First-principles data

r2SCAN+rVV10 predicts that IrRhLi2 (Pnma, orthorhombic) has a difference between the highest and the lowest plasma frequency of 8.72 eV.
r2SCAN+rVV10 predicts that Li7F (P-3m1, trigonal) has a difference between the highest and the lowest plasma frequency of 6.39 eV.
r2SCAN+rVV10 predicts that Tl6Sr7Br2 (Cmmm, orthorhombic) has a difference between the highest and the lowest plasma frequency of 4.72 eV.
r2SCAN+rVV10 predicts that Nb4C2PF2 (R3m, rhombohedral) has a difference between the highest and the lowest plasma frequency of 5.25 eV.
r2SCAN+rVV10 gives Ag2Sr2Te (P-3m1, trigonal) a difference between the highest and the lowest plasma frequency of 3.92 eV.
r2SCAN+D3 predicts that BaOsN (P4/mmm) has a difference between the highest and the lowest plasma frequency of 5.58 eV.